{"formula": "LiRuF4", "sg": "P2/c, monoclinic", "xc": "a learned potential, on a structure that the potential relaxed and DFT didn't", "MLIP-relaxed volume (no DFT relaxation) [Å³/atom]": 10.84, "ΔE_f with both energy and relaxation from an ML potential instead of DFT [eV/atom]": -2.178, "MLIP energy above competing phases (MLIP-relaxed structure, no DFT relaxation) [meV per atom]": 29}
{"formula": "KFeP", "sg": "P4/nmm, tetragonal", "xc": "a learned potential, on a structure that the potential relaxed and DFT didn't", "MLIP-relaxed volume (no DFT relaxation) [Å³/atom]": 24.84, "ΔE_f with both energy and relaxation from an ML potential instead of DFT [eV/atom]": -0.414, "MLIP energy above competing phases (MLIP-relaxed structure, no DFT relaxation) [meV per atom]": -14}